Q: What does DFT-r2SCAN give for BaMg2Al2N4 (barium magnesium aluminum nitride) (No. 8)?
A: The incompressibility is 137 GPa.